1. monolayer MoTe2 on Ti(11-20): r2SCAN+rVV10 with HSE06 band edges (remark: the sheet didn't stay whole; this method failed a lab check: a barrier's change between two contacts, against spectra) Schottky barrier Φ_n 0.891 eV, Schottky barrier Φ_p 0.485 eV
2. Im-3m W(110) on I41/amd YPO4(110): r2SCAN+rVV10 shortest nearest-neighbour distance across the interface 2.14 Å, interface dipole potential step ΔV 1.04 eV
3. Mg2NF(001) covered by MoO3(100): r2SCAN+rVV10 interfacial work of separation 0.913 J m-2, shortest nearest-neighbour distance across the interface 2.06 Å, interface dipole potential step ΔV 2.92 eV
4. Li7CuTe2O10 (space group #2): DFT-r2SCAN magnetic moment 0.00 Bohr magnetons per atom
5. NiC2N2S2 (2L): r2SCAN+rVV10 work of adhesion 0.228 J m-2, interlayer shear stiffness 12.9 GPa/nm, vdW gap between facing atomic planes 2.77 Å
6. monoclinic ZrO2(11-1) covered by CdO(100): r2SCAN+rVV10 interfacial work of separation 1.12 J m-2, shortest nearest-neighbour distance across the interface 2.12 Å, interface dipole potential step ΔV -1.67 eV
7. CaS(100) covered by YGe3(010): r2SCAN+rVV10 shortest nearest-neighbour distance across the interface 2.73 Å, interface dipole potential step ΔV 0.196 eV
8. GeAsSe(001) covered by ZnSiN2(010): r2SCAN+rVV10 interfacial work of separation 0.646 J m-2, shortest nearest-neighbour distance across the interface 2.56 Å, interface dipole potential step ΔV 1.01 eV
9. Hf2V3Si (space group #194): DFT-PBEsol elastic shear modulus 48 GPa, modulus of elasticity in tension 131 GPa
10. AlSb(100) deposited on P(010): r2SCAN+rVV10 with HSE06 band edges valence band offset (AlSb relative to P) -0.00345 eV, conduction band offset (AlSb relative to P) 1.16 eV
11. Si3Ge(112) [diamond structure (110)] deposited on MgSiN2(010): r2SCAN+rVV10 with HSE06 band edges valence band offset (Si3Ge relative to MgSiN2) 2.76 eV, conduction band offset (Si3Ge relative to MgSiN2) -2.01 eV
12. ε-GaSe(0001) deposited on hexagonal ZnS(10-10) [4H polytype], coincidence cell 3: r2SCAN+rVV10 with HSE06 band edges valence band offset (GaSe relative to ZnS) 0.804 eV, conduction band offset (GaSe relative to ZnS) -0.857 eV